DFT results

r²SCAN+rVV10 run on Ta2Ru5Co (P4/mmm), neutral tantalum vacancy (V(Ta)) (next to 4 Co and 8 Ru), 32-site supercell finished: spin polarisation near the Fermi level = -8.15 %, largest spin moment on one atom = 1.727 μB
PBEsol run on Ba2Sr2TiCoO8 (Amm2) finished: spin polarisation near the Fermi level = -66.66 %, largest spin moment on one atom = 0.670 μB, energy of mixing from Sr4TiCoO8 and Ba4TiCoO8 in the Cmmm structure = 14.30 meV/atom
PBEsol run on CaZrMn4Si4 (P4/mmm), substitutional aluminum on the silicon site (Al(Si)) (site 2 of 2), 1-in-16 replacement (remark: doubtful: the average over energy may be far from the value at the Fermi level itself, and can even change the other way) finished: spin polarisation near the Fermi level = 1.73 %
HSE06 run on Co4CuGa5 (P4/mmm), (110) surface, 4.0 Å film (remark: doubtful) finished: spin polarisation near the Fermi level = 8.95 %
r²SCAN+rVV10 run on ZrFeH (Pmma) finished: spin polarisation near the Fermi level = 9.48 %, largest spin moment on one atom = 1.599 μB
r2SCAN run on DyAu2In (Fm-3m), (110) face, film thickness 4.9 Å finished: spin polarisation near the Fermi level = -55.31 %, largest spin moment on one atom = 4.497 μB
MS0 run on Pt2Cu, film with its surfaces parallel to the (0001) planes, ~13 Å thick, outermost Pt replaced by Ni finished: spin polarisation near the Fermi level = -26.69 %, largest spin moment on one atom = 0.984 μB
PBEsol run on Ta4Cr3C7 (R3), substitutional titanium on the tantalum site (Ti(Ta)) (site 1 of 2), 1-in-8 replacement (remark: doubtful) finished: spin polarisation near the Fermi level = 11.98 %, largest spin moment on one atom = 1.570 μB
PBEsol run on Pt5NiCu4 (P4/mmm), (110) face, film thickness 5.8 Å finished: spin polarisation near the Fermi level = -27.07 %, largest spin moment on one atom = 0.885 μB
BLYP run on MgRuO4, film with its surfaces parallel to the (001) planes, thickness ≈ 10 Å, indices referred to the ordered cell, Se substituted for the outermost O finished: spin polarisation near the Fermi level = 1.16 %, largest spin moment on one atom = 0.470 μB
r2SCAN run on Fe3CoNi (P4mm), (110) face, film thickness 3.5 Å (remark: doubtful) finished: spin polarisation near the Fermi level = -70.63 %
r2SCAN run on Ba2ScZrO6 (Fm-3m), substitutional titanium on the zirconium site (Ti(Zr)), 1-in-4 replacement finished: spin polarisation near the Fermi level = -54.92 %
AM05 run on HfTa3Mn8 (P3m1), Co substituting for Mn (site 4 of 4), 12.5% Co (remark: doubtful: the result may owe much to the strain of another method's geometry) finished: spin polarisation near the Fermi level = 4.94 %, net spin moment of the cell = 6.81 μB, largest spin moment on one atom = 1.398 μB
v2-sregTM run on NaOsOCl4 (C2/m), 2D sheet, 1 layer thick (remark: doubtful) finished: spin polarisation near the Fermi level = -37.67 %, largest spin moment on one atom = 0.320 μB
PBEsol run on Ta2MoMn (P4/mmm), (110) surface, 6.6 Å film (remark: doubtful) finished: spin polarisation near the Fermi level = -13.84 %
r²SCAN+rVV10 run on Hf3Ti2VN6 (P3m1), neutral nitrogen vacancy (Vac(N)) (site 4 of 6), 48-site supercell finished: spin polarisation near the Fermi level = 25.79 %, largest spin moment on one atom = 1.601 μB